Simulation summary

Task: estimate the LAK + Boltzmann transport with a constant relaxation time result for tetragonal Sr2Cu6P5 in I4/mmm (r2SCAN structure) (remark: the same calculation in r2SCAN missed its lab check on Hall coefficients for a constant mean free path).
Answer: 295 K ordinary Hall coeff. (low field, B along a, − for electrons, + for holes) 9.61 ×10⁻¹⁰ m³/C, initial slope dρ_H/dB of the ordinary Hall resistivity at 295 K for B ∥ c (negative if electron-like) 4.74 ×10⁻¹⁰ m³/C and direction-averaged ordinary low-field Hall coefficient RH at 295 K (negative for electrons) 7.99 ×10⁻¹⁰ m³/C

Task: estimate the r2SCAN+rVV10 result for the etch step *ZnF + HCl(g) → *ZnF-Cl + H (on 1 F) (HCl splitting its H-Cl bond) on fluorinated wurtzite ZnO(0001), with 5.6 bridging F per nm² (at a site with one O that starts bonded to Zn at 1.94, Zn at 2.01, Zn at 2.04 and Zn at 2.05 Å, 1.08 nm² cell) (remark: the polar slab has an unscreened field).
Answer: E_HOMO (slab, before reaction, vs. vacuum) -6.82 eV, position of the slab's lowest empty level prior to reaction, with the vacuum level set to zero -5.23 eV and outward supercell dipole with surface-bound products minus that of the starting surface -0.07 e Å

Q: What does detailed balance with unit sticking on r2SCAN+rVV10//rev-vdW-DF2 give for SiCl3F adsorbed on Si-terminated TaSi2(10-12) (remark: the same calculation in rev-vdW-DF2 missed its lab check on binding energies)?
A: The log10 k_des(200 °C) in s⁻¹ is 12.4, the log10 k_des(300 °C) in s⁻¹ is 12.9 and the log10 k_des(400 °C) in s⁻¹ is 13.3.

Q: What does r2SCAN+rVV10 give for Pca2₁ HfO2 with 6.25% Al on cation sites, compensated by vacancies on 1.56% of O sites ((001) film at -2% biaxial strain, one quasi-random Hf30Al2O63 cell, uniform polarization reversal through the tetragonal structure)?
A: The average displacement of the anions with respect to the cations is 0.518 Å and the path-averaged dynamical charge of the anion is -2.03 e.

Q: What does PBEsol in Quantum ESPRESSO on r2SCAN+rVV10 geometries give for a shorted capacitor of wurtzite AlN (0001) between Re(0001) electrodes (8 cation planes thick, hcp Re strained to fit the film, abrupt single-domain model) (remark: the same calculation in HSE06 missed its lab check)?
A: The n-type SBH (polarization away from the interface) is 2.09 eV, the Schottky barrier for electrons ΦBn (P toward the contact) is 2.37 eV, the depth of the valence-band maximum below the electrode Fermi level (P away from the interface) is 2.13 eV and the hole Schottky barrier height with polarization pointing toward the interface is 1.85 eV.

Task: estimate the r2SCAN+rVV10 result for polar orthorhombic (Pca21) ZrO2 ((001) film at -1% biaxial strain, uniform polarization reversal with oxygen crossing the cation planes, through Pbcm) (remark: this method missed its lab check; real films switch at far lower fields).
Answer: theoretical intrinsic coercivity from the steepest slope of the polarization-reversal path, forward 14.0 MV/cm and ideal coercive field from the steepest point of the switching energy profile, backward 14.0 MV/cm

Task: estimate the rev-vdW-DF2//r2SCAN+rVV10 result for an inhibitor layer of trimethylamine (bound by NMe3 → C3H8N* + ½ H2) on clean W(110) (1.48 nm² cell) (remark: r2SCAN+rVV10 missed its lab check on layers' densities and losses).
Answer: incremental reaction energy per molecule from 0 to 0.7 molecules per nm² -1.31 eV and incremental reaction energy per molecule from 0.7 to 1.3 molecules per nm² -1.15 eV

Task: estimate the HSE06-D3(BJ)//r2SCAN+rVV10 result for the reaction O-H* + Hf(OtBu)4 → O-Hf(OtBu)3* + tBuOH (Hf(OtBu)4 = tetrakis(tert-butoxo)hafnium) at a full inhibitor layer of butanethiol (bound by BuSH + OH* → C4H9S* + H2O; 3.3 per nm²), less one molecule per cell, on non-crystalline HfO2 with 6.7 surface OH groups per square nanometer (1.19 nm² cell) (remark: not checked against measurements; one patch of a glass that a learned potential made).
Answer: E(adsorbed products) − E(separated reactants) -1.00 eV

Q: What does PBEsol ΔSCF on r2SCAN geometries give for Se-site Cl neighboring a Se vacancy defect in 2H-WSe2 (2H polytype, at the measured lattice, charge -1, atom: Cl with 3 W at 2.43 to 2.45 Å, part of the defect) (remark: such values missed their lab check, which had only other elements)?
A: The Cl 2p BE shift referenced to the chlorine-on-selenium defect with charge +1 is -0.95 eV.

Q: What does r2SCAN give for wurtzite AlN co-doped with Ca (4.17% of cation sites) and Zr (4.17% of cation sites) (stress-free, one quasi-random Al44Ca2Zr2N48 cell, uniform polarization reversal through the layered hexagonal structure) (remark: the same calculation in r2SCAN+rVV10 missed its lab check; real films switch at far lower fields)?
A: The theoretical intrinsic coercivity from the steepest slope of the polarization-reversal path, forward is 28.2 MV/cm and the ideal coercive field from the steepest point of the switching energy profile, backward is 27.6 MV/cm.

Task: estimate the r2SCAN result for cubic Al in Fm-3m (remark: not checked against measurements).
Answer: square of the Drude plasma energy, (ħω_p)² 153 eV²

Task: estimate the optB88-vdW//rev-vdW-DF2 result for SiHCl(ads) → SiH(ads) + Cl(ads) on Si-terminated Mo5Si3(110) (remark: not checked against measurements).
Answer: ΔE_rxn (species adsorbed separately) -0.33 eV

Q: What does r2SCAN+rVV10 give for hydroxylated low-cristobalite SiO2(101) with 4.9 non-geminal silanols per nm², after 1.2 HF per nm² have adsorbed (1.63 nm² cell)?
A: The mean Bader charge before modification of surface Si bonded to 1 F of the added atoms is 3.35 e, the post-modification mean Bader charge of surface Si bound to 1 added F is 3.37 e, the average initial length of the Si–O back bonds left unbroken by the modification, for surface Si atoms that bond to 1 added F is 1.617 Å and the average backbond length to O after the modification for surface Si bound to 1 of the added F (intact backbonds only) is 1.605 Å.

Task: estimate the rev-vdW-DF2 result for the band of the antisymmetric B-H stretch of BH2 bonded to two Ge (one mode per cell) at the reacting site after the step BH3(g) → BH2* + H* (at the two atoms of one dimer (bare Ge and bare Ge)) on clean Si(001)-(2×1) surface (2.4 nm² cell) (remark: the product may have lower forms).
Answer: ⟨d⟩ of the stretching bonds 1.206 Å

Task: estimate the RPBE//rev-vdW-DF2 result for the reaction cyclo[C(CH3)(SiI2)CHCHCHCH]* → (MeCp)* + SiI2* on Si-terminated PtSi(011) (axes b < a < c) (remark: not checked against measurements).
Answer: ΔE_rxn (species adsorbed separately) -0.08 eV

Q: What does r2SCAN-D4//PBE0-D3(BJ) give for the gas-phase reaction Sn(iPr)Cl3 → SnHCl3 + propene (remark: not checked against measurements)?
A: The HTS − H_reactants at 298 K, single step is 297.8 kJ mol⁻¹.